Simulation summary

| crystal | symmetry | system | functional | remark | result |
|---|---|---|---|---|---|
| ordered W0.5Mo0.5N | Pmm2 | - | PBE | - | density of states within about 0.4 eV of the Fermi energy 0.505 states/eV per atom |
| Hf5ZrN6 | P2/m | neutral V_Hf (site 3 of 3), 24-site supercell | PBEsol | - | density of states within about 0.4 eV of the Fermi energy 0.248 states/eV per atom |
| HgIn2 | I4/mmm | Cd_In, 25% Cd substitution | r2SCAN+rVV10 | - | density of states within about 0.4 eV of the Fermi energy 0.372 states/eV per atom |
| Sr5Si2Se | P4/mmm | La_Sr (4-fold site), 5% La substitution | PBEsol | - | density of states within about 0.4 eV of the Fermi energy 0.658 states/eV per atom |
| TaWS4 | P-6m2 | Nb_Ta, 1 out of 4 | PBE+D3(BJ) | - | density of states within about 0.4 eV of the Fermi energy 0.335 states/eV per atom |
| Sr3Ca3Au2ZnHg | Amm2 | - | PBE+D3 | - | density of states within about 0.4 eV of the Fermi energy 0.683 states/eV per atom |
| PtCu5 | Cmmm | - | PBEsol | - | density of states within about 0.4 eV of the Fermi energy 0.340 states/eV per atom |
| Au2PbP2 | Cmcm | - | rSCAN | - | density of states within about 0.4 eV of the Fermi energy 0.309 states/eV per atom |
| TiNb2MoSi8 | C222 | - | PBE | - | density of states within about 0.4 eV of the Fermi energy 0.368 states/eV per atom |
| FeIrMn2 | Fm-3m | - | LAK | - | density of states within about 0.4 eV of the Fermi energy 1.168 states/eV per atom; near-EF spin polarization -24.10 %; maximum site-projected spin moment 3.407 Bohr magnetons |
| ε-AuSn2 | - | In_Sn (site 1 of 2), 1 out of 16 | PBE | - | density of states within about 0.4 eV of the Fermi energy 0.405 states/eV per atom |
| TiWSi4 | F222 | Hf_Ti, 1 out of 6 | PBEsol | - | density of states within about 0.4 eV of the Fermi energy 0.342 states/eV per atom |
| Y2PCl3 | P4/mmm | Si_P, 1 out of 4 | LDA | doubtful | density of states within about 0.4 eV of the Fermi energy 0.209 states/eV per atom |
| YNi2Si2 | I4/mmm | In_Si, 1 out of 10 | PBEsol | - | density of states within about 0.4 eV of the Fermi energy 0.581 states/eV per atom |
| rutile VO2 | - | Sb_V, 1 out of 8 | PBE | - | density of states within about 0.4 eV of the Fermi energy 0.548 states/eV per atom |
| HfTi2MoN2 | C2 | - | r²SCAN | - | density of states within about 0.4 eV of the Fermi energy 0.563 states/eV per atom |